According to GFN1-xTB (tight binding), 21R-SiC (+2.25% shear strain between [11-20] and [1-100]) has a calculated energy band gap of 2.1 eV. In experiments on unstrained SiC (21R, R3m), the band gap is 2.86 eV (4.2 K, indirect, exciton gap (exciton binding energy not added)).

At the GGA-PBEsol level, Fe2PtNi (space group P3m1) (remark: doubtful) shows a formation energy from the elements of 0.0 eV/atom.